MgCdPI [P3m1], -0.5% (0001) biaxial strain / PBE+D3(BJ) / ΔE vs. the undeformed cell: 0.487 meV per atom / mean in-plane normal stress in the tension-positive convention: -0.519 GPa
WMoS2Se2, atomically thin sheet, biaxial in-plane strain ε = +0.75% / GFN1-xTB (tight binding) / ΔE vs. the undeformed cell: 1.231 meV per atom / mean in-plane 2D stress (positive = tensile): 0.833 N/m
La2YAl3O9 [Cmmm], -0.8% (001) biaxial strain / DFT (PBE) / ΔE vs. the undeformed cell: 1.704 meV per atom / mean in-plane normal stress in the tension-positive convention: -3.104 GPa
CaF2-type PtAl2, +2% (001) biaxial strain / MEAM (force field) / ΔE vs. the undeformed cell: -3.971 meV per atom / mean in-plane normal stress in the tension-positive convention: -0.596 GPa
BiSbSe2Te, atomically thin sheet, +1% uniaxial strain along the shortest lattice vector / PBE+D3(BJ) / ΔE vs. the undeformed cell: 0.467 meV per atom / σ2D (uniaxial, tensile positive): 0.565 N/m
BiAsSe2Te, atomically thin sheet, biaxial in-plane strain ε = -2% / PET-OMAD-S (machine-learned potential) / ΔE vs. the undeformed cell: 4.977 meV per atom / mean in-plane 2D stress (positive = tensile): -1.557 N/m
VTiCN [R3m], -1% [0001] uniaxial strain / GFN1-xTB (tight binding) / ΔE vs. the undeformed cell: 0.790 meV per atom / σ (uniaxial, tension positive): -2.664 GPa
Cd5HgS2Se4 [P3m1], +2.4% (0001) biaxial strain / Stillinger-Weber (force field) / ΔE vs. the undeformed cell: 10.98 meV per atom / mean in-plane normal stress in the tension-positive convention: 2.655 GPa
hcp Cd [P63/mmc], -1.5% (0001) biaxial strain / PET-OMAD-S (machine-learned potential) / ΔE vs. the undeformed cell: 2.974 meV per atom / mean in-plane normal stress in the tension-positive convention: -1.568 GPa
CdPSe3 [R-3], -2% (0001) biaxial strain / PET-OMAD-S+D3(BJ) (machine-learned potential) / ΔE vs. the undeformed cell: 5.816 meV per atom / mean in-plane normal stress in the tension-positive convention: -2.135 GPa
CaCuP [P63/mmc], -0.5% (0001) biaxial strain / SevenNet-0 (machine-learned potential) / ΔE vs. the undeformed cell: 0.542 meV per atom / mean in-plane normal stress in the tension-positive convention: -0.941 GPa
In4P3Sb [Amm2], +2.4% uniaxial strain along [010] / SCAN / ΔE vs. the undeformed cell: 4.032 meV per atom / σ (uniaxial, tension positive): 2.182 GPa
FePtPd2Ni4 [Pmm2], +1% (010) biaxial strain / PET-OMat-S (machine-learned potential) / ΔE vs. the undeformed cell: 1.704 meV per atom / mean in-plane normal stress in the tension-positive convention: 2.068 GPa
rutile TiO2 [P42/mnm], uniaxially strained by +3% along [001], zero transverse strain / Buckingham (force field) / ΔE vs. the undeformed cell: 11.98 meV per atom / σ (uniaxial, tension positive): 12.30 GPa
CdZnSn2O6 [R3], +2% (10-10) biaxial strain / DFT (PBEsol) / ΔE vs. the undeformed cell: 5.612 meV per atom / mean in-plane normal stress in the tension-positive convention: 3.715 GPa
AuCuSn8 [C222], +0.5% [010] uniaxial strain / SevenNet-0 (machine-learned potential) / ΔE vs. the undeformed cell: 0.060 meV per atom / σ (uniaxial, tension positive): 0.145 GPa
hexagonal WSi2 [P6222], -4.5% (0001) biaxial strain / MACE-MPA-0+D3(BJ) (machine-learned potential) / ΔE vs. the undeformed cell: 112.2 meV per atom / mean in-plane normal stress in the tension-positive convention: -31.53 GPa
As2Se3 [C2/m], +3% (100) biaxial strain / DFT (LDA) / ΔE vs. the undeformed cell: 12.96 meV per atom / mean in-plane normal stress in the tension-positive convention: 2.954 GPa
Mo4SSeTe6 [Pm], +1.5% uniaxial strain along [010] / rev-vdW-DF2 / ΔE vs. the undeformed cell: 1.989 meV per atom / σ (uniaxial, tension positive): 1.817 GPa
Ga2Al3 [C2/m], -1.2% biaxial strain in the (001) plane / DFT (PBE) (remark: doubtful) / ΔE vs. the undeformed cell: 1.562 meV per atom
In5Ga3Te3Se5 [Cm], -1% [010] uniaxial strain / SevenNet-l3i5+D3(BJ) (machine-learned potential) / ΔE vs. the undeformed cell: 0.368 meV per atom / σ (uniaxial, tension positive): -0.395 GPa
MnP-type FeP [Pnma], -2% biaxial strain in the (001) plane / PET-OMat-S (machine-learned potential) (remark: not the ground state) / ΔE vs. the undeformed cell: 11.38 meV per atom / mean in-plane normal stress in the tension-positive convention: -8.339 GPa
B2NP [R3m], +3% (0001) biaxial strain / SevenNet-0 (machine-learned potential) / ΔE vs. the undeformed cell: 28.25 meV per atom / mean in-plane normal stress in the tension-positive convention: 15.80 GPa
HfPt2SSe5, sheet, +2% uniaxial strain along a shortest lattice vector, other dimensions held / MACE-MPA-0 (machine-learned potential) / ΔE vs. the undeformed cell: 3.187 meV per atom / σ2D (uniaxial, tensile positive): 1.334 N/m
InPS4 [I-4], +1% uniaxial strain along [100] / MACE-MPA-0 (machine-learned potential) / ΔE vs. the undeformed cell: 0.173 meV per atom / σ (uniaxial, tension positive): 0.212 GPa
Al2PAs [P-4m2], +5.4% shear deformation between [100] and [001] / DFT (LDA) / ΔE vs. the undeformed cell: 11.41 meV per atom / shearing stress (τ): 3.205 GPa
In2GaAsSb2 [Pmn21], +2.4% uniaxial strain along [100] / DFT (LDA) / ΔE vs. the undeformed cell: 3.687 meV per atom / σ (uniaxial, tension positive): 1.521 GPa
Zr3CN2 [P-3m1], ε_biax = +2% in the (0001) plane, all other strains zero / SevenNet-0 (machine-learned potential) / ΔE vs. the undeformed cell: 16.00 meV per atom / mean in-plane normal stress in the tension-positive convention: 9.730 GPa
MnFe2Si [R-3m], -0.75% (11-20) biaxial strain / MACE-MPA-0 (machine-learned potential) / ΔE vs. the undeformed cell: 1.617 meV per atom / mean in-plane normal stress in the tension-positive convention: -3.236 GPa
Ga2AlAs3 [P3m1], -2.25% biaxial strain in the (0001) plane, other dimensions held / PET-OMat-S (machine-learned potential) / ΔE vs. the undeformed cell: 12.45 meV per atom / mean in-plane normal stress in the tension-positive convention: -3.931 GPa
Zr4Co7Ge6 [Im-3m], uniaxially strained by +1% along [001], zero transverse strain / MACE-MPA-0 (machine-learned potential) / ΔE vs. the undeformed cell: 1.178 meV per atom / σ (uniaxial, tension positive): 2.571 GPa
TiMo3N4 [P2/m], +0.8% biaxial strain in the (001) plane / SevenNet-l3i5 (machine-learned potential) / ΔE vs. the undeformed cell: 2.128 meV per atom / mean in-plane normal stress in the tension-positive convention: 4.097 GPa